the (0001) TlAs3O8 surface (P-3, No. 147) was studied in DFT (r2SCAN), where its specific surface energy equals 0.22 J m⁻². Nd2MgGe2 (P4/mbm, No. 127) was studied in DFT (r2SCAN), where its mass density equals 6.22 g/cm³, its E_hull (compound itself excluded from the hull) equals -29 meV per atom and its density of states at the Fermi energy equals 0.34 per eV per atom. Within DFT (r2SCAN), TiSn4O10 (P-1, No. 2) is found to have a volume of 11.8 Å^3/atom. AlSiCN (P3m1, No. 156) was studied in AMSET without the carriers' screening of phonons (r2SCAN's bands fitted to HSE06's, with spin-orbit coupling), where its fraction of hole scattering due to polar phonons in the pure crystal at 900 K equals 85 %, its AMSET peak σS² along the most favorable axis divided by σS² along the least favorable axis at equal p-type doping and 900 K equals 8.4, its peak thermoelectric power factor (PF) for holes along the most favorable axis calculated with AMSET at 900 K equals 23.5 μW/(cm K²), its electrical conductivity σ computed with AMSET for 10¹⁹ cm⁻³ hole doping at 900 K equals 11 S/cm and its hole drift mobility μ computed using AMSET at a carrier density of 10¹⁹ cm⁻³ and 900 K equals 7 cm²/Vs. Within DFT (r2SCAN), the (100) NiGaGe surface (F-43m, No. 216) (nonmagnetic calculation) is found to have a vacuum work function of 4.47 eV. zircon-type samarium vanadate was studied in DFT (r2SCAN) (remark: 4f moments left out), where its net magnetic moment μ equals 0.00 Bohr magnetons per atom. YSc3O6 (Ia-3, No. 206) was studied in r2SCANh, where its volume equals 12.6 Å^3/atom. Within r2SCAN+U, K2NaMoF6 (Fm-3m) (remark: the magnetic order is undecided) is found to have a largest atomic magnetic moment of 1.72 μ_B, a saturation magnetization of 0.23 T and an energy change from FM to the most stable non-FM ordering of 0.0 meV per magnetic atom.